crystal; space group; case; functional; remark; result
decomposition of gaseous CH2FI⁻ (loosely associated fragments) into neutral CHFI and the H⁻ anion; -; -; ωB97M-V//ωB97X-D3(BJ); not checked against measurements; dissociation energy at 0 K 4.43 eV
the (21-32) twin boundary in hcp Ti; -; -; PBEsol + Landauer transport; "the same calculation in r2SCAN missed its lab check; its magnetic state is unsure"; "spin-up channel area-specific resistance 4.83 fΩ m²; spin-resolved specific resistance (spin down) 4.83 fΩ m²"
In-Ga-Zn oxide (amorphous, 3:1:1 metal atomic ratio); -; "Zn atom (neighbours O at 1.96, 2.03, 2.03 and 2.04 Å; nearest metal Zn at 3.12 Å), quenched sample no. 4, free of defects"; r²SCAN; "not checked against measurements; a learned potential made the glass"; ΔEB(Zn 1s, initial state) with respect to the pristine-film Zn average 0.10 eV
indium and tantalum co-doped o-HfO2 (Pbcn), dopant contents 3.12% In and 3.12% Ta of cation sites; -; cell and ions relaxed to zero stress, single Hf30InTaO64 SQS cell; r2SCAN+rVV10; -; cell volume normalised by the number of cation sites 36.42 Å3
one scandium atom on an unsupported, defect-free monolayer of GaS; -; where the adatom comes to rest; r2SCAN+rVV10; this method missed its lab check; distance from the sheet's mid-plane 4.14 Å
TiCl4(ads) on Si0.5Ge0.5(100)-(2×1)-H, with two H per dimer, one on each atom; -; undissociated, 0.82 molecules/nm²; rev-vdW-DF2//r2SCAN+rVV10; "not checked against measurements; one random arrangement of the alloy"; adsorption energy, negative when adsorption is favourable -0.35 eV
monoclinic HfO2; No. 14; (In_Hf + V_O) complex, 3-fold Hf-coordinated O site, mean distance 2.08 Å, total magnetic moment 0 μB for q = +1 and 1 μB for q = 0; r2SCAN + one-dimensional multiphonon theory with HSE06 coupling; "one charge is never the lowest (negative U); from an extrapolated curve; near or past the s-wave limit, so it only shows fast capture; such values missed their lab check badly, and real capture can be far faster"; σn(T = 300 K) for direct multiphonon capture of an electron at a defect of charge +1 5.2e-14 cm²
amorphous Al2O3 with 7.2 OH per nm²; -; TiCl4 adsorbed, 1.11 nm² cell; transition-state theory on HSE06-D3(BJ)//r2SCAN+rVV10; "not checked against measurements; one patch of a glass that a learned potential made; the slab has a lower form"; "activation energy for molecular desorption from the Arrhenius equation at 250 °C 1.64 eV; log10 of the rate constant for non-dissociative desorption in s⁻¹ at 150 °C -1.7; log10 of the rate constant for non-dissociative desorption in s⁻¹ at 250 °C 2.0; log10 of the rate constant for non-dissociative desorption in s⁻¹ at 350 °C 4.6; log10 of the rate constant for non-dissociative desorption in s⁻¹ at 450 °C 6.4"
clean NiAl(110); -; "surface Ni atom (bonded to 6 Al and 3 Ni, and to Mo of the adsorbate; 0.3 Å below the adsorbate-free surface's top heavy atom) beside intact adsorbed MoF6, surface concentration Γ = 1.08 nm⁻²"; PBEsol ΔSCF on r2SCAN+rVV10 geometries; "its lab check passed, but had no case like this; partly dissociated, with a bond stretched by over 18%"; "nickel 2p3/2 electron binding energy below the Fermi level after calibration against a single experimental peak 852.91 eV; Ni 2p3/2 BE shift from the substrate signal 0.04 eV"
2H-MoS2; No. 194; (N_S + H_i) complex, 2H polytype, at the measured lattice, charge 0, C3v symmetry, local vibrational mode: the 2nd highest of 5, a bend or wag of H across its bond to N, 2-fold degenerate; r²SCAN; -; "mode kinetic energy fraction on the defect H 0.88; mode kinetic energy fraction on the defect N 0.12"
the aqueous cleavage of the Ti-N bond of Ti(NH2)3-NHTi(NH2)3 (a cluster model of a nitrogen-rich nitride of Ti) by H2O2 (keeping its O-O bond); -; 3 further explicit waters, etchant at 1 mol/L, a path on which the metal first binds the new group; LC-ωPBE-D3(BJ)/SMD//B3LYP-D4; "this method missed its lab check; the change with temperature is unreliable; another path, with a much lower barrier, may be taken instead; the metal has fewer neighbors than in many solids, so may react far more easily than its film; the metal may hold too few waters; ωB97M-V's barriers on metals are below measured ones; forms with a further bridge, which can be much lower, were left out"; log₁₀(k_TST/s⁻¹) per bond (80 °C, [etchant] = 1 M) 6.0
dried non-crystalline SiO2 featuring exposed, strained Si sites and free OH groups at an areal density of 1.4 nm⁻²; -; inhibitor layer of aniline (bound by aniline → C6H6N* + H*, opening a bond of the surface), supercell area of 1.45 nm²; ωB97M-V//r2SCAN+rVV10; "r2SCAN+rVV10 missed its lab check on layers' densities and losses; one patch of a glass that a learned potential made; sensitive to the site; the slab has a lower form"; ΔE per molecule added, θ = 0 → 0.7 nm⁻² -2.67 eV
Si; No. 227; C interstitial at the Lomer dislocation, Burgers vector 1/2⟨110⟩, line along ⟨110⟩, glide plane (001), core structure: 5/7 ring, one defect per 15.4 Å of line; r²SCAN; "this method missed its lab check; the crystal between the cell's cores is strongly sheared"; "binding energy to the dislocation (positive = attractive) at a Fermi level 0.21 eV above the VBM 1.81 eV; binding energy to the dislocation (positive = attractive) at a Fermi level 0.54 eV above the VBM 1.81 eV"
monoclinic Ga2O3; -; (Ge_Ga + H_i) complex, charge 0, at a 4-fold site of Ga, C1 symmetry, local vibrational mode: the 3rd highest of 3, a bend or wag of H across its bonds to Ge and Ga; PBEsol at r2SCAN's lattice; -; harmonic vibrational wavenumber 1045 1/cm
oxidation of the Si–Si bond in the silicon cluster model SiH(OH)2–SiH3 by aqueous peracetic acid; -; extra explicit H2O: 3, etchant: 1 mol/L, reaction type: multistep oxidation; r2SCAN-D4/SMD//B3LYP-D4; this method missed its lab check; "ΔG‡ at 25 °C (maximum rise in G from the reactants or any prior minimum) 48.4 kJ mol⁻¹; log₁₀(k_TST/s⁻¹) per bond (25 °C, [etchant] = 1 M) 4.3"
orthorhombic GeSe; -; Mo_i; r2SCAN+rVV10; this charge state isn't settled; "d_min(Mo–Se), q = +3 2.53 Å; d_min(Mo–Ge), q = +1 2.50 Å; d_min(Mo–Ge), q = 0 2.54 Å; d_min(Mo–Se), q = -3 2.51 Å; d_min(Mo–Ge), q = -4 2.50 Å"
(43-74) TB in WC-type TaN; -; -; GGA-PBEsol; "not checked against measurements; a lower structure may exist"; W_sep 3.95 J m⁻²
aqueous cleavage of the Si-C bond of Si(OH)3-CH2Cl (a cluster model of a low-k film, as made or after a plasma) by F⁻; -; plus 3 explicit H2O, etchant conc. 1 M, proceeding associatively; ωB97M-V/SMD//B3LYP-D4; this method missed its lab check; "relative Gibbs energy of the pre-reactive complex (25 °C, separated reactants as zero) 9.6 kJ mol⁻¹; Gibbs free energy change at 25 °C from the separated reactants to transition state 1 (Si-F bond-forming step) 39.8 kJ mol⁻¹; free energy ΔG of the reaction intermediate referenced to infinitely separated reactants (adduct, 25 °C) 33.1 kJ mol⁻¹; ΔG of TS2 vs. separated reactants (Si–C cleavage + H transfer, 25 °C) 124.6 kJ mol⁻¹; free energy of the product complex with respect to the isolated reactants at 25 °C -70.5 kJ mol⁻¹"
I in place of one Mo atom 2.3 Å below the Mo/Si-terminated tetragonal MoSi2(110) surface; -; I relaxes off the site; rev-vdW-DF2; "this method missed its lab check on pure metals; a host atom moved far off its site; metastable, as a structure with a displaced host atom lies over 1 eV lower"; "energy to replace one molybdenum atom with iodine, referred to gaseous HI less half a molecule of H2 and to solid molybdenum 5.38 eV; segregation energy relative to the equivalent site 4.6 Å below the surface (negative if this site is favored) -2.20 eV"
cubic diamond (C); -; (C_i + H_i) complex, charge -1, Cs symmetry, local vibrational mode: the 5th highest of 7 found about its light atoms, mostly of atoms other than the defect's H and C; r²SCAN; -; "harmonic vibrational wavenumber 1592 1/cm; harmonic frequency with one ¹²C atom 1.31 Å from the defect's C replaced by ¹³C 1558 1/cm"
amorphous Si3N4 film surface with NH2 and NH site densities of 4.3 and 4.3 nm⁻², respectively; -; "reaction [C2H3O2]* + Mo(cht)(CO)3 → [C2H3O2]Mo(cht)(CO)2* + CO (Mo(cht)(CO)3 = tricarbonyl(cycloheptatriene)molybdenum) at a full inhibitor layer of acetic acid (bound by AcOH + NH2* → C2H3O2* + NH3; 4.3 per nm²), less one molecule per cell,, supercell area of 1.16 nm²"; HSE06-D3(BJ)//r2SCAN+rVV10; "not checked against measurements; its edge-sharing tetrahedra may be unusually reactive; one patch of a glass that a learned potential made; the separated products may be too high; the slab has a lower form"; net reaction energy with reactants and products at infinite separation 1.00 eV
In-Ga-Zn oxide (amorphous, 1:1:2 metal atomic ratio); -; O atom (neighbours Ga at 1.83 Å (which has 4 O), Ga at 1.96 Å (5 O), Zn at 2.00 Å (4 O)), pristine structure from quench run 1, 1 eV line broadening, absolute energy scale set by the measured peak of ZnO; r2SCAN with half a core hole; "such values missed their lab check; a learned potential made the glass"; "onset energy of the oxygen K-edge NEXAFS spectrum at the 0.25 Mb level 532.18 eV; center of mass of the O K-edge XAS spectrum between 528 and 548 eV 539.24 eV; E_peak (O K-edge XAS, peak 1 of 4) 534.2 eV; O K-edge XAS peak position (peak 2 of 4) 538.1 eV; energy of the 3rd of 4 absorption maxima at the oxygen K edge 541.4 eV; O K-edge XAS peak position (4th of 4 peaks) 547.0 eV"
dissociation of adsorbed CH3NCH2 into adsorbed CH3NCH and H on Mo/N-terminated β-Mo2N(001); -; -; RPBE//rev-vdW-DF2; -; "Ea from the adsorbed reactant 0.38 eV; transition-state energy referenced to the vapor-phase reactant -0.90 eV"
free-standing (111) slab of polar orthorhombic (Pca21) ZrO2 with 5 cation layers; -; polar axis c, in-plane lattice relaxed, with areas as cut, with 1 × (OH⁻ added on the positive face and H⁺ added on the negative face) per 46 Å² cell; PBEsol on r2SCAN+rVV10 geometries; "not checked against measurements; sensitive to the arrangement of H"; vacuum level (VL) offset of the +P face with respect to the −P face -0.02 eV
amorphous In-Ga-Zn oxide (In:Ga:Zn = 1:3:6); -; "O atom (bonded to 1 Ga and 2 Zn; to 1 Ga and 3 Zn without the defect; 3.47 Å from the defect) at interstitial H (charge -1; as H on metal; nearest metals Zn at 1.6 Å, Zn at 1.7 Å, Zn at 2.7 Å, Zn at 3.0 Å and Zn at 3.0 Å)"; LAK on r2SCAN geometries; "such values missed their lab check; a learned potential made the glass; usually not the lowest form at this charge; the sign means little, as η is near 1"; ¹⁷O C_Q 3.59 MHz
dication [FeI(H2O)5]²⁺ in water; -; octahedral, S = 5/2; B3LYP-D4/C-PCM with no outer waters; -; "length of the O–H bond to the most positive H atom 0.973 Å; zero-point energy 327.5 kJ mol⁻¹; Fe coordination number 6"
reaction Co(iPr-amd)* + H* → Co* + HiPr-amd* on Co/Si-terminated CoSi(100); -; HiPr-amd: N,N'-diisopropylacetamidine, iPr-amd: N,N'-diisopropylacetamidinate; r2SCAN+rVV10//rev-vdW-DF2; "the same calculation in rev-vdW-DF2 missed its lab check; the energy of spin polarization is rev-vdW-DF2's; may be too high, as its change with spin is borrowed; only an estimate, as no saddle converged; the slab's lower magnetic state isn't used"; reaction barrier referenced to the separately adsorbed reactants 2.21 eV
LaPt2B2C; No. 139; at the r2SCAN equilibrium geometry; r2SCAN + spin-orbit coupling + Boltzmann transport with a constant mean free path; the same calculation in r2SCAN missed its lab check; "apparent carrier concentration from the magnitude of the mean Hall coefficient at 295 K 6.22 ×10²² cm⁻³; carrier Hall mobility normalised to a mean free path of 1 nm at 295 K 0.672 cm²/(V s)"
B4 ZnO; -; (F_O + V_O) complex, minimum-energy geometry along the jump path; r²SCAN; "a rival form or path lies close; not checked against measurements"; "min eig(Pij), elastic dipole tensor, q = +1, EF − E_VBM = 0 (positive for expansion) -4.9 eV; second-largest principal value of the elastic dipole tensor Pij at q = +1 with the Fermi level at the valence band edge (positive sign for expansion) -4.1 eV; largest principal elastic dipole component, q = +1, Fermi level referenced to and set at the VBM (positive sign for lattice dilation) -2.1 eV"
4H-SiC; -; Er atom occupying a C lattice site, 2a site, CN = 4 (Si), d_avg = 1.89 Å; G₀W₀@r2SCAN + r2SCAN relaxation energies; "the host's gap may be too narrow; not converged with the cell's size; not checked against measurements; 4f levels left out"; (+/2+) charge transition level above the VBM 2.13 eV
reduced-density amorphous InGaZnO4 (ρ = 5.53 g cm⁻³); -; "In atom (bonded to 4 O; 3.78 Å from the defect) at interstitial H (charge -1; as a hydroxyl; nearest metals Zn at 2.5 Å, Zn at 2.5 Å, Zn at 2.7 Å, Zn at 3.2 Å and Zn at 3.6 Å)"; r²SCAN; "such values missed their lab check, which had only other elements; a learned potential made the glass; it may ionize in a larger cell; metals trap two of the electrons, and in HSE06 such forms are almost never as stable as charge +1; includes a lasting rearrangement of the glass"; "¹¹⁵In C_Q -198 MHz; η (EFG) 0.39"
gaseous SbHBr⁺; -; singlet, cation of: bromohydridoantimony; ωB97X-D3(BJ); -; zero-point vibrational energy (ZPVE) 0.189 eV